Simulation summary

According to GGA-PBE, tetragonal TiNb2 (P4/mmm) has a magnetic moment per atom of 0.00 μB/atom.

According to r2SCAN+rVV10, cubic CsAlO2 (Fd-3m) has a magnetic moment per atom of 0.00 μB/atom.

According to r²SCAN, tetragonal IrAuCd2H2 (P4/mmm) has a magnetic moment per atom of 0.00 μB/atom.

At the r²SCAN level, Cs3LaF6 (C2/m) shows a magnetic moment per atom of 0.00 μB/atom.

At the rev-vdW-DF2 level, tetragonal Na2RhH2 (I4/mmm) shows a magnetic moment per atom of 0.00 μB/atom.

At the r²SCAN level, orthorhombic Gd2NiCu (Amm2) shows a magnetic moment per atom of 3.76 μB/atom.

According to r²SCAN, antiperovskite Y3InC has a magnetic moment per atom of 0.00 μB/atom.

According to r²SCAN, cubic WOs2Be (Fm-3m) has a magnetic moment per atom of 0.00 μB/atom.

At the r2SCAN+rVV10 level, rhombohedral CaTl2As2 (R-3m) shows a magnetic moment per atom of 0.00 μB/atom.

At the r²SCAN level, orthorhombic LaNi4CuSb3 (Cmcm) shows a magnetic moment per atom of 0.00 μB/atom.

At the r2SCANh level, tetragonal Tl2LaClF4 (P4/mmm) shows a magnetic moment per atom of 0.00 μB/atom.

At the r²SCAN level, tetragonal BaSm2PtO5 (P4/mbm) (remark: 4f moments left out) shows a magnetic moment per atom of 0.00 μB/atom.

At the r2SCAN+rVV10 level, rhombohedral In4SnTeSe4 (R3m) shows a magnetic moment per atom of 0.00 μB/atom.

According to r2SCAN+D4, C2NCl3 (R3m) has a magnetic moment per atom of 0.00 μB/atom.

At the r2SCAN+rVV10 level, rhombohedral Na2ReBr6 (R-3) shows a magnetic moment per atom of 0.00 μB/atom.

According to r²SCAN, Hg9Te5 (P3m1) has a magnetic moment per atom of 0.00 μB/atom.